DFT results

Crystal; Symmetry; Functional; Result
AuCr3O8; No. 12; r2SCAN+U; "mean Bader effective charge QB of Au 0.75 e; mean Bader effective charge QB of Cr 2.14 e; mean Bader effective charge QB of O -0.90 e"
K2[B(OH)3](C2O4); No. 62; r2SCAN+rVV10 shifted to the HSE06 gap; "refractive index at 589 nm for light polarized along a 1.62; RI at 589 nm (along b) 1.43; nc(589 nm) 1.56"
Cs3Ca4F12; No. 229; r2SCAN; ΔEf -3.55 eV per atom
CsCe2CuSeS3; No. 63; r2SCAN+rVV10; "band center ε_3d − E_VBM of occupied Cu states -2.47 eV; per-atom electron population of the occupied Se(4p) states 4.7; band center ε_4p − E_VBM of occupied Se states -2.97 eV; per-atom electron population of the occupied S(3p) states 4.8; band center ε_3p − E_VBM of occupied S states -3.52 eV"
Tb5Dy3N8; No. 166; r2SCAN; "minimum Dy–N interatomic distance 2.45 Å; minimum Tb–N interatomic distance 2.46 Å"
La2O2(CN2); P-3m1; r2SCAN; "electron effective mass in the ab plane 1.2 m₀; me* along c 24 m₀"
Ba2BiCoO6; No. 139; r2SCAN+U; ΔEf -2.00 eV per atom
CrFe5Ir6; Immm; r2SCAN; "G-modulus 119 GPa; Young's modulus E 307 GPa; Poisson's ratio 0.29; mass density 15.3 g/cc; incompressibility K 248 GPa; elastic anisotropy index Aᵁ 1.2"
ScZrAl; No. 129; r2SCAN; "Drude plasma frequency 3.15 eV; Fermi velocity vF (rms) 3.54 ×10⁵ m/s; ρλ 18.9 ×10⁻¹⁶ Ω m²; lowest free-carrier plasma energy 1.76 eV; maximum plasma energy ħω_p 3.65 eV; ρ × λ (best axis) 14.1 ×10⁻¹⁶ Ω m²"
HfZrSi; No. 69; r2SCAN; average volume per atom 18.9 Å³ per atom
CsLi4NbO5; No. 2; r2SCAN; "valence-band hole effective mass at an angle of 2° to a 1.4 m₀; mh* (10° from b*) 18 m₀"
LaCeSe2S; Cmcm; r2SCAN+rVV10; "minimum Ce–S interatomic distance 2.78 Å; minimum La–S interatomic distance 2.85 Å; minimum Ce–Se interatomic distance 2.97 Å"
ilmenite-type lithium metaarsenate; -; r2SCAN; bulk elastic modulus 105 GPa
C24H28LiN8PrS4; No. 82; r2SCAN+rVV10; average volume per atom 10.9 Å³ per atom
RbCrP2S7; No. 5; r2SCAN shifted to the HSE06 gap; "long-wavelength refractive index 2.22; high-frequency dielectric constant 4.92; index of refraction n for 589 nm light 2.33; birefringence in the long-wavelength limit 0.186; optical anisotropy Δn (589 nm) 0.239; Abbe value 13"
K3(O2)2Cl; Immm; r2SCAN shifted to the HSE06 gap; "long-wavelength refractive index 1.58; high-frequency dielectric constant 2.51; index of refraction n for 589 nm light 1.76; birefringence in the long-wavelength limit 0.229; optical anisotropy Δn (589 nm) 0.366; direct absorption edge (α = 1 μm⁻¹) 2.38 eV"
Ti2Ni3Cu2; No. 12; r2SCAN; "Im ε_inter at ħω = 0.5 eV 26; Im ε_inter at ħω = 0.75 eV 31; Im ε_inter at ħω = 1 eV 32; Im ε_inter at ħω = 1.25 eV 29; Im ε_inter at ħω = 1.5 eV 29; Im ε_inter at ħω = 2 eV 30"
C7H10Al3FNO12P3; No. 2; r2SCAN+rVV10; "minimum H–C interatomic distance 1.08 Å; minimum N–C interatomic distance 1.35 Å; minimum P–O interatomic distance 1.50 Å; minimum Al–O interatomic distance 1.72 Å; minimum Al–F interatomic distance 1.86 Å"
Cu7As; Fm-3m; r2SCAN; "N_3d(EF) of Cu in states/(eV·Cu atom) 0.086; N_4s(EF) of As in states/(eV·As atom) 0.11; N_4p(EF) of As in states/(eV·As atom) 0.35"
CsKPb2As2; P3m1; r2SCAN+rVV10 shifted to the HSE06 gap; "computed absorption threshold measured from the band-gap energy 0.18 eV; direct absorption edge (α = 10 μm⁻¹) 1.69 eV; direct absorption coefficient at 589 nm 23 per μm; ideal solar cell efficiency η (thickness L = 0.5 μm, direct absorption) 19.7 %"
Sr2CoPtN; No. 123; r2SCAN; "Im ε_inter at ħω = 3 eV 11; Im ε_inter at ħω = 5 eV 3.7"
Ba2AgAuZn; No. 11; r2SCAN; "lightness in the CIE L*a*b* color space 81; redness (a*) -2; CIELAB b* (+ yellow, − blue) 10; CIELAB chroma 10"
LiAlP2S6; No. 15; r2SCAN+rVV10; CBM effective mass 0.97 m₀
La2Ag3Al; No. 8; r2SCAN; "electric field gradient Vzz at Al 1.27 ×10²¹ V/m²; (Vxx − Vyy)/Vzz at the Al site 0.01; absolute value of eQV_zz/h at the aluminum nucleus 4.48 MHz; highest ν_NQR(Al) 1.35 MHz"
SrNiGa; No. 12; r2SCAN; ΔEf -0.31 eV per atom
Ag2HgSiTe4; No. 121; r2SCAN+rVV10 shifted to the HSE06 gap; "refractive index at 589 nm (E ⊥ c) 3.30; nc(589 nm) 3.84"
Sr2Pd2Zn; Immm; r2SCAN; bulk elastic modulus 55 GPa
Ra2AcIrO6; No. 12; r2SCAN; computed band gap of the insulating spin channel 3.49 eV
beryllium sulphide; No. 164; r2SCAN+rVV10 shifted to the HSE06 gap; "direct absorption edge (α = 1 μm⁻¹) 5.74 eV; computed absorption threshold measured from the band-gap energy 1.22 eV; direct absorption edge (α = 10 μm⁻¹) 6.56 eV; direct absorption coefficient at 589 nm 0.00 per μm; ideal solar cell efficiency η (thickness L = 0.5 μm, direct absorption) 0.0 %"
trifluoromethyl iodide; No. 64; r2SCAN+rVV10; "electron effective mass along the a axis 4.9 m₀; electron m* (∥ b) 5.9 m₀; me* along c 28 m₀"
Ce2Ni5C3; No. 127; r2SCAN; "per-atom electron population of the occupied Ce(5d) states 2.2; centroid of the occupied Ce 5d PDOS (EF = 0) -2.94 eV; per-atom electron population of the occupied Ce(4f) states 1.2; centroid of the occupied Ce 4f PDOS (EF = 0) -0.49 eV; per-atom electron population of the occupied Ni(3d) states 8.7; centroid of the occupied Ni 3d PDOS (EF = 0) -2.30 eV"
digallium triselenide; No. 109; r2SCAN+rVV10 shifted to the HSE06 gap; "direct absorption edge (α = 1 μm⁻¹) 2.86 eV; computed absorption threshold measured from the band-gap energy 0.05 eV; direct absorption edge (α = 10 μm⁻¹) 3.65 eV; direct absorption coefficient at 589 nm 0.00 per μm; ideal solar cell efficiency η (thickness L = 0.5 μm, direct absorption) 5.9 %"